Simulation summary

crystal & space group & case & theory & remark & defect formation energy [eV] \\
\hline
W2S3Se & P-6m2 & neutral S-site vacancy (V_S) (site 3 of 3), 36-atom supercell, elemental reference states & MACE-MPA-0+D3(BJ) (machine-learned potential) & - & 3.4 \\
chalcopyrite CdSnAs2 & I-42d & neutral Cd vacancy, 32-atom cell, from the pure elements & DFT-r2SCAN & - & 2.5 \\
Cu2TlTe2 & I4/mmm & neutral Cu-on-Tl antisite (Cu_Tl), 25-atom supercell, elemental reference states & BLYP & doubtful: it includes the strain energy of another functional's geometry & 1.2 \\
GeSi4C4Sn & Cm & neutral C interstitial (C_i), 30-atom supercell, elemental reference states & TPSS & doubtful: it includes the strain energy of another functional's geometry & 2.8 \\
SnSi5 & P31m & neutral Si-on-Sn antisite (Si_Sn), supercell of 36 atoms, under silicon-rich conditions & PET-OMat-S (machine-learned potential) & - & 0.2 \\
Mg3FeB8 & Cmmm & neutral Mg-site vacancy (V_Mg) (site 1 of 2), 24-atom supercell, elemental reference states & MACE-MPA-0 (machine-learned potential) & - & 1.7 \\
half-Heusler ZrCoSb & - & neutral H in an interstitial position (H_i), 24-atom supercell, elemental reference states & DFT-PBE & doubtful: it includes the strain energy of another functional's geometry & 1.3 \\
Mo3S4Se2 & - & neutral S vacancy (site 2 of 4) in a sheet, 27-atom cell, from the pure elements & MACE-MPA-0 (machine-learned potential) & - & 2.5 \\
Mo3ReTe8 & Pmm2 & neutral Mo-on-Te antisite (Mo_Te) (site 4 of 4), 24-atom supercell, elemental reference states & optB88-vdW & doubtful: it includes the strain energy of another functional's geometry & 3.8 \\
Ge2SiC & P-4m2 & neutral Ge vacancy, 32-atom cell, from the pure elements & DFT-PBE & doubtful: it includes the strain energy of another functional's geometry & 1.4 \\
alpha-quartz SiO2 & P3121 & neutral Li interstitial, 27-atom cell, Si-rich & revPBE+D3(BJ) & doubtful: it includes the strain energy of another functional's geometry & 1.3 \\
MgCdZn2O4 & P3m1 & neutral Mg-on-Zn antisite (Mg_Zn) (site 2 of 2), 32-atom supercell, elemental reference states & DFT (LDA) & doubtful: it includes the strain energy of another functional's geometry & -2.5 \\
HfSnGe2O8 & Cmm2 & neutral O-site vacancy (V_O) (site 4 of 4), 24-atom supercell, elemental reference states & MACE-MPA-0 (machine-learned potential) & - & 3.9 \\
TaMoSe4 & P-6m2 & neutral Mo-site vacancy (V_Mo), 24-atom supercell, elemental reference states & PET-OMAD-S (machine-learned potential) & doubtful: it includes the strain energy of another functional's geometry & 5.1 \\
HfZrO4 & Pc & neutral O-site vacancy (V_O) (site 3 of 4), 24-atom supercell, elemental reference states & SevenNet-l3i5 (machine-learned potential) & - & 6.7 \\
GeSiO4 & P21 & neutral O-site vacancy (V_O) (site 1 of 4), 24-atom supercell, elemental reference states & DFT-PBEsol & - & 3.1 \\
In3GaO6 & R3 & neutral O-site vacancy (V_O) (site 2 of 2), 40-atom supercell, elemental reference states & DFT-r2SCAN & doubtful: it includes the strain energy of another functional's geometry & 4.6 \\
CaSrF4 & R-3m & neutral Ca-site vacancy (V_Ca), 24-atom supercell, elemental reference states & SevenNet-0+D3(BJ) (machine-learned potential) & - & 14.0 \\
AgCd2CCl & Pm & neutral Cl interstitial (Cl_i), 30-atom supercell, elemental reference states & PET-OMat-S (machine-learned potential) & - & 0.6 \\
Cu3Au-type Pd3Sn & - & neutral Sn interstitial (Sn_i), supercell of 32 atoms, under palladium-rich conditions & DFT-PBE & - & 6.4 \\
Zr3NbO8 & Pmm2 & neutral O-site vacancy (V_O) (site 2 of 6), 24-atom supercell, elemental reference states & DFT (LDA) & - & 5.8 \\
Cr3Fe3Ge2 & P-6m2 & neutral Cr-site vacancy (V_Cr), 24-atom supercell, elemental reference states & MACE-MPA-0 (machine-learned potential) & - & 0.7 \\
Ba2BiTaO6 & Pm & neutral H in an interstitial position (H_i), 30-atom supercell, elemental reference states & DFT-PBE & - & 1.5 \\
Al3Ag & Pm-3m & neutral Ag-site vacancy (V_Ag), supercell of 32 atoms, under aluminum-rich conditions & PBE+D3(BJ) & doubtful: it includes the strain energy of another functional's geometry & 1.0 \\
Hf2SnSiO8 & I-4m2 & neutral Hf-site vacancy (V_Hf) (4-fold site), 24-atom supercell, elemental reference states & DFT-r2SCAN & - & 18.5 \\
TaNbC & P3m1 & neutral Nb-site vacancy (V_Nb), 27-atom supercell, elemental reference states & PET-OMat-S (machine-learned potential) & - & 4.2 \\
In2Ga2As3P & Fmm2 & neutral Ga-on-In antisite, under -1% of biaxial strain in the (010) plane ({100} on the underlying tetragonal axes), 32-atom cell, from the pure elements & PET-OMat-S (machine-learned potential) & - & -0.4 \\
MoSiC2 & P63mc & neutral Si vacancy, 32-atom cell, from the pure elements & DFT-PBE & - & 3.6 \\
Ge5Si7 & P3m1 & neutral Ge-on-Si antisite (Ge_Si) (site 2 of 7), supercell of 36 atoms, under germanium-rich conditions & PET-OMat-S (machine-learned potential) & - & 0.0 \\
SnGe10Si & Pm & neutral Ge-site vacancy (V_Ge) (site 7 of 10), 24-atom supercell, elemental reference states & DFT-r2SCAN & doubtful: it includes the strain energy of another functional's geometry & 1.9 \\
ZrPtGe2 & Pmn21 & neutral Pt-site vacancy (V_Pt), 32-atom supercell, elemental reference states & DFT-PBE & doubtful: it includes the strain energy of another functional's geometry & 1.3 \\
Ti & Fm-3m & neutral H interstitial, 36-atom cell, from the pure elements & DFT-PBEsol & - & -0.8 \\